orthorhombic Sc2Ni2Ge (Immm) by PBEsol => enthalpy of formation -0.7 eV per atom
orthorhombic InAlB2Sb3P (Pmm2) by PET-MAD-S 1.6 (machine-learned potential) => isotropic aggregate V_P 4.773 km/s, v_t (polycrystal) 2.630 km/s, Debye temperature derived from elastic moduli 310.0 K
orthorhombic HfPd5 (Cmmm) by LDA => atomic volume 15 A^3/atom
tetragonal CdAg (I4_1/amd) by WC => electronic density of states near the Fermi level (within about 0.2 eV) 0.275 states/eV per atom
cubic AlVO4 (F-43m), (001) in-plane biaxial strain of -2% by HSE06 (remark: without LO-TO splitting) => highest Γ-point phonon frequency 1093 cm^-1
tetragonal BaZnAg2Ga (I4mm) by PBEsol => incompressibility 56 GPa
Cu2InAlS4 (I-42m), -1.5% uniaxial strain along [001] by PET-OMAD-S (machine-learned potential) => strain-induced change in total energy 0.580 meV per atom, σ (uniaxial, tension positive) -0.658 GPa
orthorhombic TaNb3Ni2 (Fmm2), with the lattice vectors of TaW3Ni2 by PBEsol+DMFT => computed electronic band gap 0.0 eV
diamond (C), (110) in-plane biaxial strain of -1.2% by AIREBO (force field) => strain-induced change in total energy 7.190 meV per atom, mean in-plane stress σ_∥ (positive = tensile) -17.59 GPa
trigonal CaSn2 (P-3m1), +4.5% [11-20] uniaxial strain, lateral dimensions fixed by HSE06 (remark: doubtful) => strain-induced change in total energy 13.56 meV per atom
Bi5SbWO12 (P1), +4.5% biaxial strain in the (010) plane by r2SCAN => strain perpendicular to the (010) plane -2.318 %
rhombohedral Ge4SSeTe2 (R-3m), external pressure of 1.5 GPa by HSE06 => computed minimum direct energy gap 0.414 eV
rhombohedral Ga2Al2BAs5 (R3m), (10-10) in-plane biaxial strain of +1.5% by PBEsol => softest optical mode frequency at q = 0 (negative if unstable) 44.21 cm^-1
SrSi2 (Pnma) by r2SCAN (remark: doubtful) => mean electronic dielectric constant ε_∞ 11.66, polarization-averaged long-wavelength refractive index 3.415
RbKAu2Se2 (Amm2) by PBEsol => highest Gamma-point phonon wavenumber of the calculated cell 235.5 cm^-1
monoclinic P2Se3 (P2_1/m) by PBEsol => ρ 4.594 g/cc, mean nearest-neighbour (NN) spacing 2.397 Å, length of lattice vector a 6.604 Å, unit-cell parameter b 3.572 Å, cell length c 9.160 Å, β (conventional cell) 91.22 °
fluorite-type PtIn2, (111) in-plane biaxial strain of -2.4% by r2SCAN (remark: without LO-TO splitting) => highest Γ-point phonon frequency 148 cm^-1
Ge7Si (Cm), +4.5% shear strain between [100] and [010] by r2SCAN => computed electronic band gap 0.2 eV
MgWS4 (P2/c) by HSE06 => enthalpy of formation -0.6 eV per atom
tetragonal Sr2CaAl3 (P4/mmm) by PBEsol => computed electronic band gap 0.0 eV
monoclinic BaSr2CaSe4 (P2/m) by AM05 (remark: doubtful) => conduction-band effective mass 0.39 mₑ
RbNaZnS2 (C2/c) by DD-RSH-CAM => computed electronic band gap 4.5 eV
rhombohedral Mg4ZnO5 (R-3m) by MACE-MPA-0 (machine-learned potential) => atomic volume 10 A^3/atom
HRhS2 (Pmn21), +1% biaxial strain in the (010) plane by vdW-DF-cx => strain-induced change in total energy 1.654 meV per atom, mean in-plane stress σ_∥ (positive = tensile) 1.748 GPa